Relaxed structures from a DFT study of the reaction P(SiH3)3(g) + Cl* → P(SiH3)2* + SiH3Cl(g) (exchange with a surface group; the two bonds swap partners) at a surface Sn atom next to Ge on Cl-covered Ge(001)-2×1

They can include metastable forms and reference structures, such as a clean host or a free molecule. Learned potentials proposed many of the starting structures, and made any amorphous part.

A slab (Cl16Ge111H41PSi3Sn), relaxed in r2SCAN+rVV10 with the first 64 atoms held:
173
Lattice="16.001 0 0 0 16.001 0 0 0 30" pbc="T T F"
H 2 0.829 6
H 6 0.829 6
H 10.001 0.829 6
H 14.001 0.829 6
H 2 3.171 6
H 6 3.171 6
H 10.001 3.171 6
H 14.001 3.171 6
H 2 4.829 6
H 6 4.829 6
H 10.001 4.829 6
H 14.001 4.829 6
H 2 7.171 6
H 6 7.171 6
H 10.001 7.171 6
H 14.001 7.171 6
H 2 8.83 6
H 6 8.83 6
H 10.001 8.83 6
H 14.001 8.83 6
H 2 11.172 6
H 6 11.172 6
H 10.001 11.172 6
H 14.001 11.172 6
H 2 12.83 6
H 6 12.83 6
H 10.001 12.83 6
H 14.001 12.83 6
H 2 15.172 6
H 6 15.172 6
H 10.001 15.172 6
H 14.001 15.172 6
Ge 2 2 7
Ge 6 2 7
Ge 10.001 2 7
Ge 14.001 2 7
Ge 2 6 7
Ge 6 6 7
Ge 10.001 6 7
Ge 14.001 6 7
Ge 2 10.001 7
Ge 6 10.001 7
Ge 10.001 10.001 7
Ge 14.001 10.001 7
Ge 2 14.001 7
Ge 6 14.001 7
Ge 10.001 14.001 7
Ge 14.001 14.001 7
Ge 0 2 8.414
Ge 4 2 8.414
Ge 8.001 2 8.414
Ge 12.001 2 8.414
Ge 0 6 8.414
Ge 4 6 8.414
Ge 8.001 6 8.414
Ge 12.001 6 8.414
Ge 0 10.001 8.414
Ge 4 10.001 8.414
Ge 8.001 10.001 8.414
Ge 12.001 10.001 8.414
Ge 0 14.001 8.414
Ge 4 14.001 8.414
Ge 8.001 14.001 8.414
Ge 12.001 14.001 8.414
Ge 4.024 0.001 9.818
Ge 7.969 0.001 9.817
Ge 12.037 0 9.812
Ge 15.978 0.001 9.82
Ge 4.03 4 9.821
Ge 7.975 4.003 9.827
Ge 12.032 3.997 9.814
Ge 15.983 4.002 9.825
Ge 4.031 8.001 9.829
Ge 7.968 8.001 9.829
Ge 12.019 8.003 9.828
Ge 15.975 8 9.826
Ge 4.023 12.001 9.821
Ge 7.971 11.997 9.829
Ge 12.014 11.997 9.826
Ge 15.972 12.001 9.822
Ge 10.008 -0.002 11.132
Ge 2.001 0.006 11.161
Ge 2.01 4.011 11.167
Ge 10.013 4.002 11.153
Ge 2.003 8.001 11.168
Ge 9.991 7.989 11.174
Ge 1.998 12.002 11.162
Ge 9.992 11.972 11.183
Ge 5.992 0.006 11.301
Ge 14.006 0.004 11.302
Ge 5.996 4.014 11.312
Ge 14.003 3.996 11.297
Ge 5.999 7.992 11.33
Ge 13.997 7.998 11.308
Ge 5.991 11.999 11.31
Ge 13.993 12.004 11.299
Ge 2.007 2.007 12.539
Ge 10.013 1.99 12.509
Ge 10.009 5.987 12.545
Ge 1.995 10.004 12.544
Ge 1.998 14.005 12.534
Ge 10.006 14.008 12.508
Ge 2.025 6.007 12.557
Ge 9.968 9.969 12.587
Ge 5.998 2.005 12.755
Ge 14.007 2.001 12.758
Ge 6.023 5.996 12.799
Ge 14.001 5.988 12.753
Ge 5.974 10.006 12.78
Ge 13.981 10.008 12.753
Ge 5.989 14.009 12.753
Ge 14.004 14.005 12.753
Ge 8.1 2.008 14.038
Ge 8.091 14.068 14.034
Ge 0.092 2.006 14.077
Ge 3.917 2.009 14.085
Ge 11.916 1.996 14.062
Ge 0.083 5.988 14.059
Ge 3.931 6.017 14.129
Ge 8.122 6.038 14.092
Ge 11.926 5.987 14.083
Ge 0.064 10.012 14.062
Ge 3.892 9.999 14.111
Ge 11.908 9.972 14.097
Ge 8.037 10.069 14.128
Ge 0.085 14.006 14.075
Ge 3.906 14.007 14.079
Ge 11.913 14.012 14.055
Ge 0.738 0.004 15.33
Ge 3.26 0.007 15.334
Ge 8.743 0.034 15.314
Ge 11.26 0.003 15.322
Ge 0.738 4.005 15.337
Ge 8.727 3.994 15.289
Ge 11.249 3.984 15.32
Ge 0.684 8.001 15.296
Ge 0.72 12.002 15.33
Ge 3.241 12.014 15.337
Ge 11.259 12.009 15.293
Ge 8.738 12.095 15.281
Ge 3.262 4.005 15.351
Ge 3.19 8.011 15.369
Ge 11.354 7.966 15.41
Sn 8.638 8.075 15.729
Cl 6.705 7.145 16.914
Cl 7.976 3.776 17.304
Cl 12.009 3.949 17.342
Cl 12.378 7.974 17.324
Cl 15.951 7.998 17.32
Cl 11.994 12.029 17.327
Cl 8.008 12.208 17.323
Cl 7.987 15.991 17.329
Cl 11.997 15.987 17.346
Cl -0.001 0.003 17.352
Cl 3.991 0.003 17.359
Cl 3.978 4 17.381
Cl 15.99 4.008 17.355
Cl 15.98 12.002 17.353
Cl 3.964 12.052 17.37
Cl 3.57 8.1 17.489
H 9.839 6.039 17.99
H 6.063 9.912 18.088
P 8.974 8.915 18.399
Si 9.425 6.83 19.17
Si 6.914 9.446 19.195
H 11.695 9.841 19.582
H 9.953 11.577 19.629
H 8.226 6.253 19.812
Si 10.269 10.146 19.798
H 6.347 8.273 19.893
H 10.549 6.936 20.131
H 7.146 10.553 20.159
H 9.846 9.687 21.146

A slab (Cl16Ge111H41PSi3Sn), relaxed in r2SCAN+rVV10 with the first 64 atoms held:
173
Lattice="16.001 0 0 0 16.001 0 0 0 30" pbc="T T F"
H 2 0.829 6
H 6 0.829 6
H 10.001 0.829 6
H 14.001 0.829 6
H 2 3.171 6
H 6 3.171 6
H 10.001 3.171 6
H 14.001 3.171 6
H 2 4.829 6
H 6 4.829 6
H 10.001 4.829 6
H 14.001 4.829 6
H 2 7.171 6
H 6 7.171 6
H 10.001 7.171 6
H 14.001 7.171 6
H 2 8.83 6
H 6 8.83 6
H 10.001 8.83 6
H 14.001 8.83 6
H 2 11.172 6
H 6 11.172 6
H 10.001 11.172 6
H 14.001 11.172 6
H 2 12.83 6
H 6 12.83 6
H 10.001 12.83 6
H 14.001 12.83 6
H 2 15.172 6
H 6 15.172 6
H 10.001 15.172 6
H 14.001 15.172 6
Ge 2 2 7
Ge 6 2 7
Ge 10.001 2 7
Ge 14.001 2 7
Ge 2 6 7
Ge 6 6 7
Ge 10.001 6 7
Ge 14.001 6 7
Ge 2 10.001 7
Ge 6 10.001 7
Ge 10.001 10.001 7
Ge 14.001 10.001 7
Ge 2 14.001 7
Ge 6 14.001 7
Ge 10.001 14.001 7
Ge 14.001 14.001 7
Ge 0 2 8.414
Ge 4 2 8.414
Ge 8.001 2 8.414
Ge 12.001 2 8.414
Ge 0 6 8.414
Ge 4 6 8.414
Ge 8.001 6 8.414
Ge 12.001 6 8.414
Ge 0 10.001 8.414
Ge 4 10.001 8.414
Ge 8.001 10.001 8.414
Ge 12.001 10.001 8.414
Ge 0 14.001 8.414
Ge 4 14.001 8.414
Ge 8.001 14.001 8.414
Ge 12.001 14.001 8.414
Ge 4.024 -0.001 9.823
Ge 7.961 0.001 9.815
Ge 12.031 0 9.815
Ge 15.981 0 9.817
Ge 4.027 3.999 9.822
Ge 7.966 4.005 9.83
Ge 12.024 3.995 9.812
Ge 15.98 4 9.82
Ge 4.036 8.002 9.833
Ge 7.97 8.002 9.835
Ge 12.028 8.002 9.822
Ge 15.979 8.002 9.826
Ge 4.03 12.001 9.824
Ge 7.97 11.994 9.834
Ge 12.021 12.002 9.817
Ge 15.979 12.001 9.821
Ge 9.994 0.005 11.132
Ge 2 -0.001 11.166
Ge 2.005 4.006 11.164
Ge 10.003 4.009 11.154
Ge 2.005 8.001 11.168
Ge 10.005 8.008 11.167
Ge 2.005 11.997 11.163
Ge 10.003 11.98 11.17
Ge 5.994 -0.001 11.311
Ge 14.009 0 11.294
Ge 5.987 4.017 11.322
Ge 13.998 3.992 11.284
Ge 6.003 8.002 11.341
Ge 14.001 8.003 11.305
Ge 5.992 11.981 11.328
Ge 13.997 12.008 11.287
Ge 2 2.004 12.538
Ge 9.994 1.997 12.512
Ge 2.013 6.002 12.55
Ge 10.027 6.007 12.534
Ge 2.014 10.002 12.546
Ge 1.998 13.997 12.541
Ge 9.991 14.01 12.501
Ge 10.027 9.988 12.577
Ge 14.01 1.997 12.743
Ge 13.991 5.981 12.732
Ge 13.99 10.022 12.742
Ge 14.012 14.004 12.743
Ge 5.989 2.003 12.763
Ge 5.982 6.005 12.81
Ge 5.996 9.995 12.822
Ge 5.994 13.996 12.766
Ge 11.916 1.99 14.034
Ge 8.114 5.946 14.048
Ge 0.062 5.981 14.034
Ge 0.066 10.022 14.036
Ge 11.91 14.02 14.018
Ge 0.084 2.002 14.077
Ge 3.905 2.006 14.089
Ge 8.087 1.968 14.063
Ge 11.935 6.018 14.081
Ge 3.892 9.973 14.142
Ge 8.114 10.034 14.105
Ge 11.947 9.981 14.123
Ge 0.084 13.997 14.084
Ge 3.908 13.999 14.087
Ge 8.097 14.021 14.061
Ge 3.889 6.032 14.151
Ge 0.732 0.001 15.331
Ge 3.254 0.001 15.336
Ge 11.276 0.003 15.306
Ge 0.721 4.008 15.33
Ge 3.242 4.003 15.348
Ge 8.768 3.961 15.273
Ge 11.288 3.986 15.288
Ge 0.617 8.001 15.264
Ge 0.731 11.992 15.334
Ge 3.249 12.001 15.342
Ge 8.769 12.043 15.311
Ge 11.316 12.04 15.306
Ge 8.761 15.996 15.321
Ge 3.11 8.009 15.412
Ge 11.311 7.983 15.412
Sn 8.566 7.96 15.663
Cl 6.094 7.87 16.151
Cl 15.748 8.005 17.234
Cl 12.298 12.275 17.226
Cl 8.03 0.008 17.349
Cl 12.019 0.028 17.327
Cl 12.081 3.901 17.297
Cl 7.988 4.076 17.301
Cl 7.869 12.029 17.292
Cl 3.988 0 17.361
Cl 15.997 0.001 17.355
Cl 3.962 3.99 17.381
Cl 15.977 4.019 17.351
Cl 12.275 7.874 17.371
Cl 0.035 11.973 17.372
Cl 3.967 12.015 17.377
Cl 3.258 8.057 17.575
H 10.431 10.432 17.78
P 8.685 8.04 18.329
H 6.081 9.652 18.74
H 10.456 5.54 18.823
Si 9.965 9.785 19.014
H 5.846 7.207 19.146
Si 6.669 8.42 19.297
Si 9.447 6.3 19.577
H 11.075 9.268 19.839
H 9.084 10.666 19.813
H 8.265 5.495 19.95
H 7.038 8.616 20.725
H 10.026 6.943 20.78

A slab (Cl16Ge111H41PSi3Sn), relaxed in r2SCAN+rVV10 with the first 64 atoms held:
173
Lattice="16.001 0 0 0 16.001 0 0 0 30" pbc="T T F"
H 2 0.829 6
H 6 0.829 6
H 10.001 0.829 6
H 14.001 0.829 6
H 2 3.171 6
H 6 3.171 6
H 10.001 3.171 6
H 14.001 3.171 6
H 2 4.829 6
H 6 4.829 6
H 10.001 4.829 6
H 14.001 4.829 6
H 2 7.171 6
H 6 7.171 6
H 10.001 7.171 6
H 14.001 7.171 6
H 2 8.83 6
H 6 8.83 6
H 10.001 8.83 6
H 14.001 8.83 6
H 2 11.172 6
H 6 11.172 6
H 10.001 11.172 6
H 14.001 11.172 6
H 2 12.83 6
H 6 12.83 6
H 10.001 12.83 6
H 14.001 12.83 6
H 2 15.172 6
H 6 15.172 6
H 10.001 15.172 6
H 14.001 15.172 6
Ge 2 2 7
Ge 6 2 7
Ge 10.001 2 7
Ge 14.001 2 7
Ge 2 6 7
Ge 6 6 7
Ge 10.001 6 7
Ge 14.001 6 7
Ge 2 10.001 7
Ge 6 10.001 7
Ge 10.001 10.001 7
Ge 14.001 10.001 7
Ge 2 14.001 7
Ge 6 14.001 7
Ge 10.001 14.001 7
Ge 14.001 14.001 7
Ge 0 2 8.414
Ge 4 2 8.414
Ge 8.001 2 8.414
Ge 12.001 2 8.414
Ge 0 6 8.414
Ge 4 6 8.414
Ge 8.001 6 8.414
Ge 12.001 6 8.414
Ge 0 10.001 8.414
Ge 4 10.001 8.414
Ge 8.001 10.001 8.414
Ge 12.001 10.001 8.414
Ge 0 14.001 8.414
Ge 4 14.001 8.414
Ge 8.001 14.001 8.414
Ge 12.001 14.001 8.414
Ge 4.026 0 9.822
Ge 7.97 -0.001 9.819
Ge 12.033 -0.001 9.818
Ge 15.977 0 9.822
Ge 4.025 4 9.823
Ge 7.975 4.002 9.825
Ge 12.026 4.001 9.824
Ge 15.975 4.001 9.823
Ge 4.028 7.999 9.829
Ge 7.971 7.999 9.825
Ge 12.024 7.999 9.828
Ge 15.974 8 9.826
Ge 4.025 12.001 9.821
Ge 7.973 12.002 9.821
Ge 12.031 12.002 9.819
Ge 15.979 12.001 9.822
Ge 10.003 15.997 11.144
Ge 2.001 0 11.163
Ge 1.999 4.002 11.164
Ge 10.001 4.01 11.168
Ge 2 8.001 11.168
Ge 9.994 7.997 11.169
Ge 2.001 11.996 11.166
Ge 10.004 12.001 11.152
Ge 5.997 -0.001 11.306
Ge 14.005 0 11.306
Ge 5.998 3.997 11.306
Ge 14.002 4 11.307
Ge 6.003 8 11.32
Ge 14 7.999 11.313
Ge 5.996 12.003 11.303
Ge 14.007 12.004 11.302
Ge 2 2.001 12.54
Ge 10.001 1.992 12.517
Ge 1.995 6 12.546
Ge 9.991 10.006 12.53
Ge 2.002 13.999 12.539
Ge 10.004 14.003 12.523
Ge 9.987 6.005 12.564
Ge 2.002 9.998 12.551
Ge 5.997 1.997 12.763
Ge 14.004 2 12.761
Ge 5.995 5.989 12.77
Ge 13.997 5.995 12.769
Ge 6 10.012 12.765
Ge 14.006 10.008 12.757
Ge 5.999 14.001 12.762
Ge 14.006 14.002 12.76
Ge 0.088 2 14.084
Ge 3.911 2 14.083
Ge 8.095 1.969 14.058
Ge 11.908 1.997 14.058
Ge 8.071 5.937 14.103
Ge 0.08 5.997 14.091
Ge 3.91 5.996 14.087
Ge 11.909 5.999 14.091
Ge 0.082 10.003 14.09
Ge 3.92 10.001 14.093
Ge 8.087 10.042 14.067
Ge 11.91 10.015 14.05
Ge 0.091 14 14.081
Ge 3.913 13.999 14.082
Ge 8.094 14.015 14.064
Ge 11.915 14.005 14.065
Ge 0.74 -0.001 15.336
Ge 3.261 -0.001 15.337
Ge 11.266 0 15.325
Ge 8.738 3.94 15.33
Ge 0.737 3.998 15.344
Ge 3.259 3.998 15.344
Ge 11.265 3.983 15.334
Ge 0.743 8 15.335
Ge 3.253 7.997 15.334
Ge 0.739 12.002 15.342
Ge 3.262 12.001 15.343
Ge 8.743 12.031 15.314
Ge 11.264 12.009 15.321
Ge 8.748 15.993 15.326
Ge 11.432 8.024 15.388
Sn 8.722 8 15.583
Cl 12.74 8.097 17.1
Cl 7.91 3.882 17.32
Cl 12.102 3.862 17.316
Cl 8.006 12.035 17.338
Cl 12.025 12.019 17.335
Cl 8.003 15.99 17.343
Cl 12.007 15.987 17.344
Cl 0.003 0 17.357
Cl 3.998 0.001 17.358
Cl 0.003 4.003 17.366
Cl 3.997 3.999 17.364
Cl 0.166 7.993 17.407
Cl 3.836 7.975 17.402
Cl 7.277 8.238 17.408
Cl -0.001 12.003 17.362
Cl 4.002 12.002 17.362
H 10.068 9.583 18.024
P 10.047 6.625 18.813
Si 10.109 8.829 19.306
H 13.035 6.359 19.547
H 7.093 6.227 19.651
H 11.372 9.171 20.006
H 8.951 9.237 20.136
Si 8.428 5.975 20.239
Si 11.739 5.986 20.158
H 11.664 4.516 20.333
H 8.605 4.52 20.469
H 11.628 6.632 21.492
H 8.54 6.683 21.539

A slab (Cl15Ge111H38PSi2Sn), relaxed in r2SCAN+rVV10 with the first 64 atoms held:
168
Lattice="16.001 0 0 0 16.001 0 0 0 30" pbc="T T F"
H 2 0.829 6
H 6 0.829 6
H 10.001 0.829 6
H 14.001 0.829 6
H 2 3.171 6
H 6 3.171 6
H 10.001 3.171 6
H 14.001 3.171 6
H 2 4.829 6
H 6 4.829 6
H 10.001 4.829 6
H 14.001 4.829 6
H 2 7.171 6
H 6 7.171 6
H 10.001 7.171 6
H 14.001 7.171 6
H 2 8.83 6
H 6 8.83 6
H 10.001 8.83 6
H 14.001 8.83 6
H 2 11.172 6
H 6 11.172 6
H 10.001 11.172 6
H 14.001 11.172 6
H 2 12.83 6
H 6 12.83 6
H 10.001 12.83 6
H 14.001 12.83 6
H 2 15.172 6
H 6 15.172 6
H 10.001 15.172 6
H 14.001 15.172 6
Ge 2 2 7
Ge 6 2 7
Ge 10.001 2 7
Ge 14.001 2 7
Ge 2 6 7
Ge 6 6 7
Ge 10.001 6 7
Ge 14.001 6 7
Ge 2 10.001 7
Ge 6 10.001 7
Ge 10.001 10.001 7
Ge 14.001 10.001 7
Ge 2 14.001 7
Ge 6 14.001 7
Ge 10.001 14.001 7
Ge 14.001 14.001 7
Ge 0 2 8.414
Ge 4 2 8.414
Ge 8.001 2 8.414
Ge 12.001 2 8.414
Ge 0 6 8.414
Ge 4 6 8.414
Ge 8.001 6 8.414
Ge 12.001 6 8.414
Ge 0 10.001 8.414
Ge 4 10.001 8.414
Ge 8.001 10.001 8.414
Ge 12.001 10.001 8.414
Ge 0 14.001 8.414
Ge 4 14.001 8.414
Ge 8.001 14.001 8.414
Ge 12.001 14.001 8.414
Ge 4.021 0 9.817
Ge 7.967 0 9.814
Ge 12.042 0 9.808
Ge 15.979 0 9.823
Ge 4.027 4.001 9.823
Ge 7.979 4.003 9.825
Ge 12.025 4.005 9.827
Ge 15.975 4 9.821
Ge 4.032 8 9.828
Ge 7.975 8 9.83
Ge 12.02 8 9.832
Ge 15.967 8 9.826
Ge 4.027 11.999 9.823
Ge 7.976 11.999 9.822
Ge 12.024 11.995 9.827
Ge 15.975 12.002 9.819
Ge 10.011 0 11.116
Ge 2.003 0 11.166
Ge 1.999 4 11.161
Ge 10 4.023 11.176
Ge 1.998 8 11.158
Ge 9.995 7.998 11.184
Ge 1.998 12.002 11.159
Ge 9.997 11.978 11.171
Ge 5.989 0 11.296
Ge 14.006 0 11.304
Ge 6.003 4.004 11.304
Ge 14.004 4.002 11.307
Ge 6.005 8.001 11.324
Ge 13.993 7.998 11.32
Ge 6.002 11.998 11.305
Ge 14.005 12 11.305
Ge 2.004 2.002 12.542
Ge 10.013 1.987 12.493
Ge 1.994 6 12.536
Ge 1.989 10.001 12.531
Ge 2.004 13.999 12.541
Ge 10.012 14.013 12.489
Ge 9.99 6.013 12.589
Ge 9.982 9.986 12.58
Ge 5.992 1.998 12.748
Ge 5.991 14.005 12.749
Ge 14.002 2 12.758
Ge 6.013 5.992 12.776
Ge 13.995 5.992 12.777
Ge 6.007 10.01 12.776
Ge 14 10.008 12.769
Ge 14.004 14 12.758
Ge 8.101 1.966 14.012
Ge 8.101 14.037 14.01
Ge 11.903 14.006 14.046
Ge 0.086 2 14.078
Ge 3.917 2.004 14.088
Ge 11.903 1.996 14.052
Ge 0.088 6.005 14.089
Ge 3.914 5.994 14.065
Ge 8.076 5.991 14.138
Ge 11.917 5.997 14.116
Ge 0.087 9.999 14.088
Ge 3.907 10.01 14.059
Ge 8.07 10.018 14.136
Ge 11.916 10.004 14.092
Ge 0.088 14.003 14.078
Ge 3.916 13.999 14.089
Ge 0.737 0.002 15.334
Ge 3.26 0.002 15.338
Ge 8.744 -0.001 15.299
Ge 8.704 3.936 15.289
Ge 0.736 4 15.332
Ge 3.254 4.006 15.337
Ge 11.254 3.969 15.349
Ge 0.765 8.002 15.345
Ge 3.285 8.004 15.304
Ge 0.737 12.003 15.333
Ge 3.255 11.995 15.336
Ge 11.258 12.026 15.331
Ge 8.712 12.068 15.282
Ge 11.258 15.999 15.31
Ge 11.365 8.012 15.395
Sn 8.688 8.008 15.742
Cl 7.66 3.785 17.181
Cl 7.716 12.223 17.197
Cl 12.153 3.807 17.307
Cl 4.101 8.011 17.3
Cl 12.429 8.047 17.285
Cl 12.135 12.15 17.299
Cl 7.99 15.997 17.314
Cl 11.982 15.986 17.337
Cl 3.992 -0.001 17.361
Cl 15.997 0 17.354
Cl 0.015 4.002 17.359
Cl 3.933 4.023 17.379
Cl 0.126 8.007 17.399
Cl 0.016 12.003 17.36
Cl 3.943 11.969 17.375
H 10.015 5.674 17.456
H 9.991 10.298 17.742
P 8.025 7.917 18.162
Si 9.5 6.272 18.712
Si 9.308 9.653 18.888
H 8.781 5.255 19.507
H 10.633 6.802 19.499
H 8.422 10.616 19.574
H 10.32 9.155 19.846
